a-InGaZnO₄ at a low density of 5.53 g/cm³, Ga atom (bonded to 4 O; 3.82 Å from the defect) at an O vacancy holding two H (charge +2; as one H on metal and a hydroxyl; the missing O was bonded to 1 In, 1 Ga and 1 Zn; nearest metals Zn at 1.9 Å, In at 2.1 Å, Ga at 2.7 Å, Zn at 3.4 Å and Zn at 3.4 Å) / HSE06 on r2SCAN geometries (remark: such values missed their lab check; a learned potential made the glass) / C_Q (e²qQ/h) of ⁷¹Ga 18.9 MHz